Calculated properties

- tetragonal YRh₂Au (space group No. 123): HSE06 hybrid DFT theoretical energy gap 0.00 eV
- PrFe2Si2 (space group I4/mmm): r2SCAN meta-GGA Bader partial charge averaged over Pr sites 1.49 e, Bader partial charge averaged over Fe sites 0.08 e, Bader partial charge averaged over Si sites -0.83 e
- monoclinic LiCdZn₂F₈ (space group No. 12): r2SCAN meta-GGA maximum ρλ over the transport axes 204 ×10⁻¹⁶ Ω m², transport spin polarisation -100 %
- rhombohedral SrCa₂WO₆ (space group No. 146): r2SCAN meta-GGA band gap E_g neglecting spin-orbit coupling (r2SCAN) 3.97 eV
- orthorhombic Ce₂FeO₅ (space group No. 62): r²SCAN+U cerium 5d occupation number per atom 1.3, cerium 5d band centre (filled states only, valence band top at zero) -4.48 eV, cerium 4f occupation number per atom 1.0, cerium 4f band centre (filled states only, valence band top at zero) -1.45 eV, iron 3d occupation number per atom 5.7, iron 3d band centre (filled states only, valence band top at zero) -6.83 eV
- orthorhombic Y₃Rh₃Ga₈ (space group No. 71): r2SCAN meta-GGA Bader partial charge averaged over Y sites 1.69 e, Bader partial charge averaged over Rh sites -1.00 e, Bader partial charge averaged over Ga sites -0.26 e
- rhombohedral Sc₄CuAu₂Ga (space group No. 166): r2SCAN meta-GGA Sc–Cu nearest-neighbor distance 2.85 Å, Sc–Au nearest-neighbor distance 2.86 Å, Sc–Ga nearest-neighbor distance 2.91 Å
- cubic Cs₂KMgF₆ (space group No. 225): r2SCAN meta-GGA average volume per atom 18.7 Å^3/atom